Formula & System & Method & Remark & Activation barrier relative to the adsorbed state [eV] & E_TS − E(separated reactants) [eV] \\
\hline
dried amorphous SiO2 surface exposing strained Si sites (free OH density 1.4 nm⁻²) & reaction O-H* + Ge2H6 → O-GeH2(GeH3)* + H2, 1.45 nm² cell & rev-vdW-DF2//r2SCAN+rVV10 & r2SCAN+rVV10 missed its lab check on barriers; one patch of a glass that a learned potential made; the slab has a lower form & 1.88 & 1.41 \\